First-principles data

PBEsol predicts that interstitial F at the 1/2⟨110⟩ edge dislocation in aluminum (No. 225) (1/2⟨110⟩(111) slip system, dislocation line along ⟨112⟩, one defect every 9.8 Å along the dislocation) has a distance between F and its closest neighboring atom in the bulk of 2.02 angstrom and a Löwdin partial charge of F in bulk material of -0.38 e. RPBE predicts that interstitial F at the basal ⟨a⟩ edge dislocation in Co (P63/mmc) (Burgers vector 1/3⟨11-20⟩, line along ⟨1-100⟩, glide plane (0001), one defect per 8.7 Å of line) has a shortest bond length of F at the dislocation core of 1.97 angstrom, a q_Löwdin(F) at the dislocation core of -0.57 e, a m_Hirshfeld(F) at the dislocation core of 0.09 μB, a lowest-energy site to core center distance of 2.6 angstrom and an excess Voronoi volume of its most stable site in the clean dislocation core of 2.9 %. PBEsol gives interstitial F at the 1/2⟨111⟩ edge dislocation in tungsten (No. 229) (1/2⟨111⟩(110) slip system, dislocation line along ⟨112⟩, one defect every 7.7 Å along the dislocation) a shortest bond length of F at the dislocation core of 2.15 angstrom, a q_Löwdin(F) at the dislocation core of -0.38 e, a lowest-energy site to core center distance of 1.9 angstrom and an excess Voronoi volume of its most stable site in the clean dislocation core of 7.4 %.